Zn2CdS3 (#146), biaxially strained by +1% in the (0001) plane by PET-MAD-S 1.6 (machine-learned potential) => V/N 21.7 Å^3/atom
In2Fe3 (#166) by PET-OMat-S (machine-learned potential) => heat of formation 0.11 eV/atom
NiTiCl6 (R3), -3% biaxial strain in the (0001) plane by revPBE => calculated bandgap energy 1.31 eV
GaS, two-dimensional (2D) nanosheet, ΔL/L0 = +6% along the in-plane direction orthogonal to a shortest lattice vector, other dimensions clamped by DFT-PBE => valence band maximum below the vacuum level 6.13 eV
PbSi2N4 (#11) by DFT-PBEsol (remark: doubtful) => mh* (harmonic average over directions) 1.551 m_0
SnPbO2Se (#107), pressure: 6 GPa by MACE-MPA-0 (machine-learned potential) => V/N 16.6 Å^3/atom
ZnMnHf (#40) by PET-OMat-S (machine-learned potential) => GH 54.45 GPa, isotropic Young's modulus in the Voigt–Reuss–Hill (VRH) scheme 143.8 GPa
Hf2BiKO6 (#25), +3% uniaxial strain parallel to [100] by DFT-PBEsol (remark: doubtful) => average electron effective mass 1.39 m_0
ordered Mg0.2Zn0.8O (#8), biaxially strained by -1.2% in the (100) plane by DFT-PBE => strain energy 2.176 meV per atom, mean in-plane normal stress in the tension-positive convention -2.212 GPa
PbRh (#194), at the lattice parameters of RhSn by DFT-PBE => density of states at the Fermi level 0.340 states/eV per atom, average Fermi velocity 8.131 10⁵ m/s
TiSnPb2O6 (#99) by PBE0 => calculated bandgap energy 4.03 eV
LaPd2As2 (I4/mmm), +1.5% biaxial strain in the (001) plane by TPSS => D(E) averaged from about 0.2 eV below to about 0.2 eV above EF 0.325 states/eV per atom
CdSnS2, two-dimensional (2D) nanosheet, at the lattice parameters of SnCdSe2 by vdW-DF-cx (remark: doubtful) => E_vac − E_CBM 4.35 eV
ordered Ta0.5Nb1.5CN (#166) by MACE-MPA-0 (machine-learned potential) => GH 113.9 GPa, isotropic Young's modulus in the Voigt–Reuss–Hill (VRH) scheme 307.4 GPa, elastic stiffness coefficient c11 498.1 GPa, elastic stiffness coefficient c12 253.0 GPa, elastic stiffness coefficient c13 281.1 GPa, elastic stiffness coefficient c33 433.9 GPa
SnVSe4, two-dimensional (2D) nanosheet by WC => D(E) averaged from about 0.2 eV below to about 0.2 eV above EF 0.498 states/eV per atom, spin polarization near EF 58.97 %, max. atomic spin moment ms 0.898 Bohr magnetons
TiVSi4 (Amm2) by DFT-PBEsol (remark: doubtful: it includes the strain energy of another functional's geometry) => heat of formation -0.51 eV/atom